Calculated properties

According to GLLB-SC, InGa5N6 (Cm) (+3% uniaxial strain along [001]) has an average electron effective mass of 0.15 m0.
At the MS2 level, PbGe2SnTe5 (P3m1) (P3m1 ordered phase, 30% dissimilar pairs) shows a DOS within ~0.4 eV of EF of 0.477 states/eV per atom.
According to DFT (PBEsol), ordered Ta1.5Nb1.5Ga (Pmm2) (ε = -3% along [100], all other strain components zero) has an average nearest-neighbor distance of 2.568 Å, a minimum first-shell coordination distance d_min of Nb of 2.435 Å and a d_max from Nb to its first coordination shell of 3.162 Å.
At the PET-OMAD-S (machine-learned potential) level, BAlN2 (P3m1) (remark: without LO-TO splitting) shows an ω_max(Γ) of 1022 cm⁻¹.
According to PET-OMat-S (machine-learned potential), NaTlZn2Cl6 (Pmm2) (under 5 GPa) has a cell volume per atom of 21.8 Å^3/atom.
According to HSE06@PBE, Cs2Ag4Cl4IBr (Pm) (-2.4% uniaxial strain along [001]) has a calculated direct gap Eg,dir of 3.339 eV.
According to r2SCAN meta-GGA, pyrite-type palladium diselenide ((110) in-plane biaxial strain of +1.5%) has a DOS within ~0.4 eV of EF of 0.565 states/eV per atom, a strain energy of 2.742 meV atom⁻¹ and a mean in-plane stress σ∥ (positive = tensile) of 1.444 GPa.
At the DFT (PBEsol) level, Th3Si2 (P4/mbm) (-1% biaxial strain in the (100) plane) (remark: without LO-TO splitting) shows an ω_max(Γ) of 351 cm⁻¹.